DFT results

non-crystalline W–Ta–B (58 at.% W, 15 at.% Ta and 27 at.% B); DFT (r2SCAN) (remark: a learned potential made the glass); density 16.39 g/cm³; mean coordination 11.9; mean bond length 2.710 Å; formation energy 0.0421 eV/atom
Ge–Sb–Te–Se glass (11 at.% Ge, 29 at.% Sb, 15 at.% Te and 45 at.% Se); r²SCAN with HSE06's shift (remark: a learned potential made the glass); refractive index at 1550 nm 3.398
silicon aluminum yttrium oxide glass (Al/(Si+Al+Y) = 0.13, Y/(Si+Al+Y) = 0.08); r²SCAN with HSE06's shift (remark: a learned potential made the glass); theoretical Tauc gap 6.57 eV; refractive index at 633 nm 1.525
SiC glass (atomic ratio Si:C = 5:95, mass density 2.355 g cm⁻³); r²SCAN+rVV10 (remark: a learned potential made the glass); Young's modulus 295 GPa; mean coordination 3.23; mean bond length 1.501 Å; formation energy 0.581 eV/atom; pressure -1.8 GPa
GeTeS glass (atomic ratio Ge:Te:S = 30:50:20); r²SCAN with HSE06's shift (remark: a learned potential made the glass); refractive index at 1550 nm 3.598
As–Sb–Se glass (11 at.% As, 50 at.% Sb and 39 at.% Se); r²SCAN with HSE06's shift (remark: a learned potential made the glass); refractive index at 1550 nm 4.504
carbon glass (mass density 3.394 g cm⁻³); r²SCAN+rVV10 (remark: a learned potential made the glass); Young's modulus 961 GPa; mean coordination 3.94; mean bond length 1.533 Å; formation energy 0.554 eV/atom; pressure 11 GPa
amorphous Ge40Ga14S46; hybrid DFT (HSE06) (remark: a learned potential made the glass); theoretical gap without tail states 2.11 eV